Calculated properties

* CuAl4Si (space group I41/amd): PBEsol calculated band-gap energy 0.00 eV
* NaAgCdPbO4 (space group I-4): MACE-MPA-0 (machine-learned potential) compression modulus 60 GPa
* Sb2AlNAs2 (space group P3m1): LDA (VWN) density of states N(E) averaged over approximately EF ± 0.2 eV 0.372 states/eV per atom
* Zr2CSb (space group P63/mmc): rev-vdW-DF2 mean atomic volume 17.9 Å³/atom
* RbMg4Sb3 (space group P4/mmm), at 2 GPa: QSGW calculated direct gap Eg,dir 1.508 eV
* NaInSnO4 (space group I-4): SevenNet-l3i5+D3(BJ) (machine-learned potential) mean atomic volume 18.2 Å³/atom
* In3AlP3Sb (space group R3m), shear strain of +1.12% between the [0001] and [11-20] directions: r²SCAN lowest optical phonon frequency at Γ (imaginary shown as negative) 34.90 cm⁻¹
* RbCoF6 (space group R-3m): PBEsol Debye temperature derived from elastic moduli 177.2 K